Calculated properties

r²SCAN-D4/SMD//B3LYP-D4 predicts that Sn-O scission by H3PO4(aq) in Sn(CH3)2(OH)-OSn(OH)2CH3 (Sn-oxo resist cluster model) (3 additional explicit water molecules, 1 M etchant, pathway in which the metal first binds the incoming group) (remark: this method missed its lab check; rough, as its top isn't a saddle; the metal has fewer neighbors than in many solids, so may react far more easily than its film; the metal may hold too few waters; ωB97M-V's barriers on metals are below measured ones; forms with a further bridge, which can be much lower, were left out) has a free energy of activation ΔG_act (25 °C, max. rise from reactants or any prior minimum) of 27.4 kJ/mol and a log10 k (Eyring, per bond, k in s⁻¹, 25 °C, 1 M etchant) of 8.0. r²SCAN predicts that C on O's site next to a vacancy of O in α-Al2O3 in R-3c (net spin 0 μB at charge +2 and 1 μB at charge +1, in a metastable form at charge +2) has a total mass-weighted distortion ΔQ (+2/+1) of 3.82 amu^½ Å and a largest atomic displacement between the +2 and +1 charge states of 0.63 Å. r²SCAN on HSE06 geometries predicts that Ca on Y's site next to N on O's site in cubic Y2O3 in Ia-3 (charge +2, spin 1, on the Y site with 6 O at a mean 2.28 Å, about C1 symmetry, nucleus: O with 4 Y at 2.28 to 2.31 Å, 2.89 Å from the atom with the most spin) (remark: in a test radical the isotropic part was over 25% off the all-electron value) has a ¹⁷O hyperfine coupling (Axx + Ayy + Azz)/3 of -3.31 MHz and an anisotropic part b of the ¹⁷O hyperfine interaction (A∥ = a_iso + 2b) of -2.71 MHz. PBEsol on HSE06 geometries gives the complex formed by O-site F and Hf-site Sc (F_O–Sc_Hf) in o-hafnium(IV) oxide in Pca21 (charge +1, spin 1/2, on the O site with 3 Hf at a mean 2.10 Å, about C1 symmetry, nucleus: Sc with 6 O at 2.08 to 2.27 Å and 1 F at 2.15 Å, part of the defect, 2.27 Å from the atom with the most spin) (remark: transition-metal guests' couplings missed their lab check; a lower, rearranged state exists; the electron may be partly the host's own) a ⁴⁵Sc isotropic hfc constant of -5.81 MHz and an anisotropic hyperfine constant b of ⁴⁵Sc (A∥ = a + 2b) of 0.89 MHz. HSE06 on r²SCAN+rVV10 geometries predicts that a bilayer of GaSe-type Ga2SeTe (Se-Ga-Ga-Te from the bottom) on SnSe2 in AbC AbbA stacking (stacking sequence read from the bottom up, capital letters denote anions, lattice-matched by strain) (remark: not checked against measurements) has a calculated Eg of 0.61 eV. LDA gives Ti-substituted Zn0.67Mg0.33O in the rocksalt structure (cation-site occupancy: 4.17% Ti, 4.17% compensating vacancies) (fully relaxed, single Zn28Mg16Ti2O48 SQS) (remark: not checked against measurements) a unit-cell parameter a of 4.194 Å. optB88-vdW//rev-vdW-DF2 predicts that HCOOH* dissociation into HCO* and OH* on Rh(211) with 2.8 preadsorbed CH2CHCH2 per nm² (in-plane cell area 1.07 nm²) (remark: not checked against measurements; an adsorbed state may be short-lived) has a ΔrE for separately adsorbed species of -0.40 eV. DD-r²SCAN gives the complex formed by substitutional Au and substitutional S (Au_Si–S_Si) in diamond cubic elemental silicon (ground-state configuration in each charge state) a minimum principal component of the elastic dipole tensor for q = 0 (positive = expansive) of -4.0 eV, a second-largest principal component of the elastic dipole tensor for charge state 0 (positive if the defect expands the lattice) of 4.2 eV and a largest principal value of the elastic dipole tensor in charge state 0 (positive for lattice expansion) of 4.8 eV.